DFT results

zinc-blende AlAs by r2SCAN+rVV10 -> r2SCAN Boltzmann-transport lattice thermal conductivity κl along the best-conducting direction at 300 K 100.20 W/m-K, gain in phonon thermal conductivity at 300 K on removing isotope scattering (r2SCAN with a dispersion correction) 0 %
HfOS [P2₁3, cubic] by an optimally tuned hybrid (PBE-based, with a spin-orbit correction) -> calculated direct–fundamental bandgap difference (optimally tuned hybrid functional) 0.83 eV